Cu₂Cr₃VS₈ (copper chromium vanadium sulfide) (R3̄m, rhombohedral) was studied in PBEsol+DMFT, where its largest lasting moment of a d shell in the paramagnet equals 3.035 μB and its largest instantaneous moment of a d shell equals 3.282 μB. Within PBEsol+DMFT, CoIr₂Ge₄ (cobalt iridium germanide) (C2/m, monoclinic) is found to have a largest lasting moment of a d shell in the paramagnet of 0.302 μB, a largest instantaneous moment of a d shell of 1.379 μB and a mass enhancement of the quasiparticles of 1.347. TiSn₂NbTe₈ (titanium tin niobium telluride) (P3m1, trigonal) was studied in PBEsol+DMFT, where its largest lasting moment of a d shell in the paramagnet equals 0.321 μB, its largest instantaneous moment of a d shell equals 1.800 μB and its mass enhancement of the quasiparticles equals 1.131. intermetallic Co₇Ag (P6̄m2, hexagonal) ([112̄0] axis strained by +2.4%, remaining dimensions unchanged) was studied in PBEsol+DMFT, where its largest lasting moment of a d shell in the paramagnet equals 1.006 μB, its largest instantaneous moment of a d shell equals 1.670 μB and its mass enhancement of the quasiparticles equals 2.751. Within PBEsol+DMFT, intermetallic Fe₃Co₃Ni (I4mm, tetragonal) ((110) in-plane biaxial strain of -2.4%) is found to have a largest lasting moment of a d shell in the paramagnet of 2.091 μB and a largest instantaneous moment of a d shell of 2.526 μB. intermetallic Ru₄CoAl₅ (P4/mmm, tetragonal) was studied in PBEsol+DMFT, where its largest lasting moment of a d shell in the paramagnet equals 0.146 μB, its largest instantaneous moment of a d shell equals 1.398 μB and its mass enhancement of the quasiparticles equals 1.230. Within PBEsol+DMFT, ZnCuMo2O8 (P-1) (at 4 GPa) is found to have a largest lasting moment of a d shell in the paramagnet of 0.823 μB and a largest instantaneous moment of a d shell of 0.936 μB. Within PBEsol+DMFT, Al2 Co1 Ir2 Mn1 Zr2 (P4̄m2, tetragonal) is found to have a largest lasting moment of a d shell in the paramagnet of 0.756 μB, a largest instantaneous moment of a d shell of 1.994 μB and a mass enhancement of the quasiparticles of 1.749.